Computed values

DFT-PBEsol predicts that rhombohedral CdInPSe (R3m) has a mean electron mass of 0.04 electron masses.

MS1 gives rhombohedral Pb2Sn2SeTe3 (R-3m) (remark: doubtful: the gap is so narrow that the bands may be inverted) a mean electron mass of 0.11 electron masses.

DFT-r2SCAN predicts that rhombohedral LiAlS2 (lithium aluminum disulfide) (R-3m) has a mean electron mass of 0.52 electron masses.

mBEEF predicts that cubic SrCa3Cl8 (Pm-3m) has a mean electron mass of 0.88 electron masses.

MS-B86bl predicts that Ag2BiGaO4 (P-3m1) has a mean electron mass of 0.36 electron masses.

DFT-r2SCAN predicts that monoclinic Mg2Cd3SeS4 (Cm) has a mean electron mass of 0.21 electron masses.

DFT (LDA) gives monoclinic Be2Zn4S2TeSe3 (C2) a mean electron mass of 0.16 electron masses.

HSE06+D3(BJ) gives triclinic W2SeS2Te (P1) a mean electron mass of 0.41 electron masses.

DFT-r2SCAN predicts that Ba4AsBiO (I4mm) has a mean electron mass of 0.25 electron masses.

DFT-HSE06 gives Lu2Sn2O7 (C2/m) a mean electron mass of 0.40 electron masses.

TASK gives tetragonal Cs2SrZnI2Br4 (I4/mmm) a mean electron mass of 0.43 electron masses.

DFT (LDA) predicts that rhombohedral KBrCl2 (R-3m) has a mean electron mass of 0.87 electron masses.